TASK run on orthorhombic AgSbSe (Pnma, #62) finished: calculated TASK band gap indirectness (E_dir − E_g) = 0.00 eV
TASK run on monoclinic C2H5N3S2 (P2_1, #4) finished: calculated TASK band gap indirectness (E_dir − E_g) = 0.03 eV